DFT results

Mn₂GaGe in No. 225 by DFT (PBEsol) -> heat of formation -0.03 eV atom⁻¹
AgCuGa₂TeS₃ in No. 8 by DFT (r2SCAN) -> heat of formation -0.55 eV atom⁻¹
TiSi in P63/mmc by DFT (PBEsol) -> heat of formation -0.60 eV atom⁻¹ [observed: TiSi (Pnma): formation enthalpy = -39.2 kcal/mol, or -0.85 eV/atom (298 K)]
KHF₂ in No. 166 by hybrid DFT (HSE06) (remark: doubtful: it includes the strain energy of another functional's geometry) -> heat of formation -2.37 eV atom⁻¹ [observed: KHF2 (I4/mcm): formation enthalpy = -927.7 kJ/mol, or -2.404 eV/atom (298.15 K)]
K₆B₂SbAsP₂ in No. 1 by SevenNet-l3i5 (machine-learned potential) -> heat of formation -0.35 eV atom⁻¹
Ti₂Al in No. 194 by DFT (LDA) -> heat of formation -0.32 eV atom⁻¹
Pb2Sn2SeSTe2 in Pm by DFT (PBEsol) -> heat of formation -0.40 eV atom⁻¹
Tl2PbICl3 in Cm by DFT (r2SCAN) (remark: doubtful: it relaxed to a cell whose proportions differ from the given one's by over 8%) -> heat of formation -1.14 eV atom⁻¹
NaIn₂I₃ in No. 71 by DFT (r2SCAN) -> heat of formation -0.94 eV atom⁻¹
Co₅Al₄Pb in No. 123 by MACE-MPA-0 (machine-learned potential) -> heat of formation -0.30 eV atom⁻¹
CuZn2BS4 in I-4 by DFT (LDA) -> heat of formation -0.73 eV atom⁻¹
Ti₄RhAu in No. 123 by r2SCAN+SOC -> heat of formation -0.53 eV atom⁻¹
InGaAlSb₃ in No. 8 by DFT (r2SCAN) -> heat of formation -0.24 eV atom⁻¹
Ta2ZrN3 in P63/mmc by r2SCAN+SOC -> heat of formation -1.18 eV atom⁻¹
ScCu₃Al₂O₆ in No. 164 by DFT (r2SCAN) -> heat of formation -2.32 eV atom⁻¹
SrMgIn₂Zn₂ in No. 164 by r2SCAN+rVV10 -> heat of formation -0.29 eV atom⁻¹